First-principles data

When LiAsNF (No. 160) is calculated with SevenNet-0+D3(BJ) (machine-learned potential) (remark: doubtful: it relaxed to a cell whose proportions differ from the given one's by over 8%), the lowest zone-centre optic mode frequency (negative when imaginary) is 24.47 cm-1.
When ZrSiO4 (No. 65) is calculated with DFT-PBEsol, the B0 is 248 GPa. Measurements on ZrSiO4 (phase not stated) find a bulk modulus of 228 GPa.